First-principles data

Formula  Space group  Theory  Bulk modulus [GPa]
ScHf₇Au₈In₈  F4̄3m  r2SCAN  121